| Crystal | Space group | Case | Theory | Remark | Magnetization M [Bohr magnetons per atom] |
|---|---|---|---|---|---|
| ordered TaVSe1.5S0.5Te2 | - | 2D sheet, in the Ta2Nb2Se3STe4 lattice | GGA-PBE | - | 0.31 |
| intermetallic ThDy | Pm-3m | - | r²SCAN | not the ground state | 2.28 |